First-principles data

ordered Mg₀.₅Zn₀.₅S₀.₅Se₀.₅(112̄0) surface (space group R3m), 8.0-Å-thick slab by DFT-PBEsol => ionization energy 6.0 eV
AlB₃N₄, two-dimensional crystal by DFT-r2SCAN (remark: doubtful: the cell and its end members may not have kept one structure) => mixing energy relative to isostructural BN and AlN sheets 271.3 meV/atom
ordered Al₀.₅In₀.₅ (space group P4/mmm) by DFT (LDA) => bulk modulus B 57 GPa
Ta₅ZrC₆ (space group P3̄m1), Sc_Ta defect (site 3 of 3), dopant: Sc, 20% by DFT-r2SCAN => lattice constant a 3.197 angstrom, unit-cell parameter c 15.76 angstrom, average bond length at the dopant site (6 nearest neighbors) 2.328 angstrom, relative change in volume per atom 1.785 %
Ti3AlN4 (space group P3m1), (11-20) surface, 4.8 Å film by rev-vdW-DF2 => electronic DOS in a window of about ±0.2 eV centered on the Fermi energy 0.348 states/eV per atom
BiSbS₃ (space group Cm) by MACE-MPA-0+D3(BJ) (machine-learned potential) => mean atomic volume 24 A^3/atom
PbBaSSe(112̄0) surface (space group R3m), 4.5-Å-thick slab by HSE06@PBE => computed bandgap 3.1 eV
Hf₂CrCN₂(112̄0) surface (space group P3m1), 4.8-Å-thick slab by DFT-PBEsol => magnetic moment 0.2 μ_B/atom
ScTaC2 (space group R-3m), neutral Ta vacancy, 28-atom cell, from the pure elements by DFT-PBE (remark: doubtful: it includes the strain energy of another functional's geometry) => formation energy 9.4 eV
zinc-blende ZnS (space group F4̄3m) by PET-MAD-S 1.6 (machine-learned potential) => enthalpy of formation -1.0 eV/atom [expt.: formation enthalpy = -205.98 kJ/mol (298 K, more stable of two crystalline forms)]
ordered Ge₀.₅Si₀.₅O₂ (space group Cmmm), Fᵢ[0] defect, periodic cell with 24 atoms by DFT-PBEsol => total spin moment m_s of the cell 1 μ_B, largest local spin magnetic moment μ_spin 0.527 μ_B
ilmenite-type zinc metastannate (space group R3̄), Al_Sn defect, 1 in every 8 substituted by DFT-PBE => energy of substitution -1.5 eV
strontium digermanide (SrGe₂), (112̄0) surface slab, with a thickness of about 8 Å by rSCAN => computed bandgap 0.0 eV
beta-cristobalite silica (space group I4̄2d), V_O[0] defect, 24-atom cell, O-rich growth conditions by DFT-r2SCAN (remark: doubtful) => formation energy 5.5 eV
NaLuO2 (space group I41/amd) by DFT-PBE => mean atomic volume 13 A^3/atom
BaSrHf2O6 (space group I-42m) by DFT-PBE => ε_∞ (isotropic average) 4.508, isotropically averaged refractive index n(λ → ∞) 2.123, linear birefringence (e-ray index minus o-ray index) 0.020